Calculated properties

Within r2SCAN+rVV10, Mo-doped monoclinic HfO₂ (P21/c) with 12.5% of cation sites doped and charge-compensating cation vacancies on 6.25% of cation sites (relaxed lattice parameters and positions (zero stress), one Hf₂₆Mo₄O₆₄ SQS, no configurational averaging) (remark: not checked against measurements) is found to have an ε_∞ (mean) of 4.87. tetragonal (P42/nmc) HfO2 with Al on 6.25% of the cation sites, Ce on 3.12% of the cation sites and compensating vacancies on 1.56% of the O sites (stress-free, one quasi-random Hf29Al2CeO63 cell) was studied in r2SCAN+rVV10 (remark: not checked against measurements; the tetragonal cell is distorted, and is tetragonal only on average), where its ε_∞ (mean) equals 4.69. Sr-doped tetragonal (P42/nmc) ZrO₂ with Sr on 9.38% of cation sites and compensating vacancies on 4.69% of O sites (relaxed lattice parameters and positions (zero stress), one Zr₂₉Sr₃O₆₁ SQS, no configurational averaging) was studied in DFT (LDA) (remark: not checked against measurements; the tetragonal cell is distorted, and is tetragonal only on average; the cell is held, and may deform if free; nearer to cubic than to tetragonal), where its ε_∞ (mean) equals 5.32. Within DFT (LDA), Ti-doped tetragonal HfO₂ (P42/nmc) with 12.5% of the cation sites substituted (on a (001) polar-phase template at +2% epitaxial strain, in its own energetically favored orientation, one Hf₂₈Ti₄O₆₄ quasirandom configuration) (remark: not checked against measurements; the tetragonal cell is distorted, and is tetragonal only on average) is found to have an ε_∞ (mean) of 5.30. Eu-doped tetragonal (P42/nmc) HfO₂ with Eu on 12.5% of cation sites and compensating vacancies on 3.12% of O sites (relaxed lattice parameters and positions (zero stress), one Hf₂₈Eu₄O₆₂ SQS, no configurational averaging) was studied in DFT-PBEsol (remark: not checked against measurements; the tetragonal cell is distorted, and is tetragonal only on average), where its ε_∞ (mean) equals 5.05. polar orthorhombic (Pca21) ZrO2 with Al on 12.5% of the cation sites, Ti on 6.25% of the cation sites and compensating vacancies on 3.12% of the O sites (stress-free, one quasi-random Zr26Al4Ti2O62 cell) was studied in hybrid DFT (HSE06) (remark: not checked against measurements; the polar phase is strongly distorted), where its ε_∞ (mean) equals 4.46. tetragonal (P42/nmc) HfO2 with Gd on 6.25% of the cation sites and compensating vacancies on 1.56% of the O sites (clamped to the polar phase's (111) plane at -3% biaxial strain, in its own lowest orientation, one quasi-random Hf30Gd2O63 cell) was studied in r2SCAN+rVV10 (remark: not checked against measurements; the tetragonal cell is distorted, and is tetragonal only on average), where its ε_∞ (mean) equals 4.57. tetragonal (P42/nmc) ZrO2 with Sc on 12.5% of the cation sites and Ta on 12.5% of the cation sites (stress-free, one quasi-random Zr24Sc4Ta4O64 cell) was studied in DFT (r2SCAN) (remark: not checked against measurements; the tetragonal cell is distorted, and is tetragonal only on average), where its ε_∞ (mean) equals 5.02. Within DFT-PBEsol, monoclinic (P21/c) ZrO2 with Ba on 3.12% of the cation sites and compensating vacancies on 1.56% of the O sites (stress-free, one quasi-random Zr31BaO63 cell) (remark: not checked against measurements) is found to have an ε_∞ (mean) of 5.28. Within DFT-PBEsol, polar orthorhombic (Pca21) ZrO₂ with Al on 6.25% of the cation sites and compensating vacancies on 1.56% of the O sites, with the dopants filling adjacent cation planes in turn, normal to the polar phase's b axis (supercell of Zr₃₀Al₂O₆₃, σ_ij = 0 for all components) (remark: not checked against measurements) is found to have an ε_∞ (mean) of 5.35. Within hybrid DFT (HSE06), tetragonal (P42/nmc) ZrO2 with Ca on 3.12% of the cation sites and Nb on 6.25% of the cation sites (stress-free, one quasi-random Zr29Nb2CaO64 cell) (remark: not checked against measurements) is found to have an ε_∞ (mean) of 4.75. Ca-doped tetragonal (P42/nmc) HfO₂ with Ca on 6.25% of cation sites and compensating vacancies on 3.12% of O sites (on a (001) polar-phase template at -2% epitaxial strain, in its own energetically favored orientation, one Hf₃₀Ca₂O₆₂ quasirandom configuration) was studied in DFT-PBEsol (remark: not checked against measurements; the tetragonal cell is distorted, and is tetragonal only on average), where its ε_∞ (mean) equals 5.03. Within DFT (LDA), monoclinic (P21/c) HfO₂ where Al and Gd occupy 3.12% and 3.12% of the cation sites and compensating vacancies occupy 1.56% of the O sites (relaxed lattice parameters and positions (zero stress), one Hf₃₀AlGdO₆₃ SQS, no configurational averaging) (remark: not checked against measurements) is found to have an ε_∞ (mean) of 4.91. Within DFT-PBEsol, (Y, Nb)-codoped t-Hf₀.₅Zr₀.₅O₂ (P42/nmc) with dopants on 12.5% and 12.5% of cation sites, respectively (relaxed lattice parameters and positions (zero stress), one Hf₁₂Zr₁₂Y₄Nb₄O₆₄ SQS, no configurational averaging) (remark: not checked against measurements) is found to have an ε_∞ (mean) of 5.40. Within DFT (LDA), Al-doped tetragonal (P42/nmc) Hf₀.₅Zr₀.₅O₂ with Al on 6.25% of cation sites and compensating vacancies on 1.56% of O sites (on a (111) polar-phase template at 0% epitaxial strain, in its own energetically favored orientation, one Hf₁₅Zr₁₅Al₂O₆₃ quasirandom configuration) (remark: not checked against measurements; the tetragonal cell is distorted, and is tetragonal only on average) is found to have an ε_∞ (mean) of 5.23. Within hybrid DFT (HSE06), (Sr, Mo)-codoped t-ZrO₂ (P42/nmc) with dopants on 6.25% and 6.25% of cation sites, respectively (relaxed lattice parameters and positions (zero stress), one Zr₂₈Sr₂Mo₂O₆₄ SQS, no configurational averaging) (remark: not checked against measurements) is found to have an ε_∞ (mean) of 4.69. Ca-doped tetragonal (P42/nmc) HfO₂ with Ca on 3.12% of cation sites and compensating vacancies on 1.56% of O sites (on a (001) polar-phase template at -2% epitaxial strain, in its own energetically favored orientation, one Hf₃₁CaO₆₃ quasirandom configuration) was studied in DFT (LDA) (remark: not checked against measurements), where its ε_∞ (mean) equals 5.18. Si-doped tetragonal Hf₀.₅Zr₀.₅O₂ (P42/nmc) with 6.25% of the cation sites substituted (on a (111) polar-phase template at +2% epitaxial strain, in its own energetically favored orientation, one Hf₁₅Zr₁₅Si₂O₆₄ quasirandom configuration) was studied in DFT-PBEsol (remark: not checked against measurements; the tetragonal cell is distorted, and is tetragonal only on average), where its ε_∞ (mean) equals 5.18. Sm-substituted m-phase ZrO₂ (P21/c) with a Sm cation fraction of 18.8% and a compensating O-vacancy fraction of 4.69% (relaxed lattice parameters and positions (zero stress), one Zr₂₆Sm₆O₆₁ SQS, no configurational averaging) was studied in DFT (LDA) (remark: not checked against measurements), where its ε_∞ (mean) equals 5.08. Within hybrid DFT (HSE06), Sm-substituted m-phase HfO₂ (P21/c) with a Sm cation fraction of 18.8% and a compensating O-vacancy fraction of 4.69% (relaxed lattice parameters and positions (zero stress), one Hf₂₆Sm₆O₆₁ SQS, no configurational averaging) (remark: not checked against measurements) is found to have an ε_∞ (mean) of 4.15. polar o-phase ZrO₂ with Si on 6.25% of cation sites, the dopants occupying neighbouring cation planes one after another, perpendicular to the Pca2_1 c axis (supercell of Zr₃₀Si₂O₆₄, σ_ij = 0 for all components) was studied in DFT-PBEsol (remark: not checked against measurements), where its ε_∞ (mean) equals 5.38. tetragonal (P42/nmc) Hf0.5Zr0.5O2 with Y on 6.25% of the cation sites and Ta on 6.25% of the cation sites (clamped to the polar phase's (001) plane at -2% biaxial strain, in its own lowest orientation, one quasi-random Hf14Zr14Y2Ta2O64 cell) was studied in DFT-PBEsol (remark: not checked against measurements), where its ε_∞ (mean) equals 5.37. Within DFT (r2SCAN), tetragonal (P42/nmc) HfO2 with La on 6.25% of the cation sites, Sc on 6.25% of the cation sites and compensating vacancies on 3.12% of the O sites (stress-free, one quasi-random Hf28La2Sc2O62 cell) (remark: not checked against measurements; the tetragonal cell is distorted, and is tetragonal only on average) is found to have an ε_∞ (mean) of 4.69. Within hybrid DFT (HSE06), vacancy-compensated Be-doped Pca2₁ HfO₂, Be on 6.25% of cation sites and vacancies on 3.12% of O sites (relaxed lattice parameters and positions (zero stress), one Hf₃₀Be₂O₆₂ SQS, no configurational averaging) (remark: not checked against measurements) is found to have an ε_∞ (mean) of 4.27. tetragonal (P42/nmc) ZrO2 with Y on 6.25% of the cation sites and compensating vacancies on 1.56% of the O sites (clamped to the polar phase's (111) plane at +3% biaxial strain, in its own lowest orientation, one quasi-random Zr30Y2O63 cell) was studied in DFT (r2SCAN) (remark: not checked against measurements; the tetragonal cell is distorted, and is tetragonal only on average), where its ε_∞ (mean) equals 4.87. Within hybrid DFT (HSE06), polar orthorhombic (Pca21) Hf0.5Zr0.5O2 with Al on 6.25% of the cation sites, Ga on 6.25% of the cation sites and compensating vacancies on 3.12% of the O sites (stress-free, one quasi-random Hf14Zr14Al2Ga2O62 cell) (remark: not checked against measurements; the polar phase is strongly distorted) is found to have an ε_∞ (mean) of 4.36. Gd–Ti co-doped polar o-phase ZrO₂ (Pca2_1) with Gd on 6.25% and Ti on 3.12% of cation sites, compensated by vacancies on 1.56% of O sites (relaxed lattice parameters and positions (zero stress), one Zr₂₉Gd₂TiO₆₃ SQS, no configurational averaging) was studied in hybrid DFT (HSE06) (remark: not checked against measurements), where its ε_∞ (mean) equals 4.63. Within r2SCAN+rVV10, polar orthorhombic (Pca21) Hf0.5Zr0.5O2 with Fe on 12.5% of the cation sites and compensating vacancies on 3.12% of the O sites (stress-free, one quasi-random Hf14Zr14Fe4O62 cell) (remark: not checked against measurements) is found to have an ε_∞ (mean) of 5.03. Within DFT-PBEsol, monoclinic (P21/c) ZrO₂ where Al and Gd occupy 6.25% and 6.25% of the cation sites and compensating vacancies occupy 3.12% of the O sites (relaxed lattice parameters and positions (zero stress), one Zr₂₈Al₂Gd₂O₆₂ SQS, no configurational averaging) (remark: not checked against measurements) is found to have an ε_∞ (mean) of 5.09. Ca-doped tetragonal (P42/nmc) Hf₀.₅Zr₀.₅O₂ with Ca on 6.25% of cation sites and compensating vacancies on 3.12% of O sites (on a (111) polar-phase template at 0% epitaxial strain, in its own energetically favored orientation, one Hf₁₅Zr₁₅Ca₂O₆₂ quasirandom configuration) was studied in DFT (LDA) (remark: not checked against measurements; the tetragonal cell is distorted, and is tetragonal only on average), where its ε_∞ (mean) equals 5.22. In-substituted m-phase Hf₀.₅Zr₀.₅O₂ (P21/c) with an In cation fraction of 18.8% and a compensating O-vacancy fraction of 4.69% (relaxed lattice parameters and positions (zero stress), one Hf₁₃Zr₁₃In₆O₆₁ SQS, no configurational averaging) was studied in r2SCAN+rVV10 (remark: not checked against measurements), where its ε_∞ (mean) equals 4.56. Within DFT-PBEsol, Mg-doped tetragonal (P42/nmc) HfO₂ with Mg on 3.12% of cation sites and compensating vacancies on 1.56% of O sites (on a (111) polar-phase template at +1% epitaxial strain, in its own energetically favored orientation, one Hf₃₁MgO₆₃ quasirandom configuration) (remark: not checked against measurements; the tetragonal cell is distorted, and is tetragonal only on average) is found to have an ε_∞ (mean) of 5.05.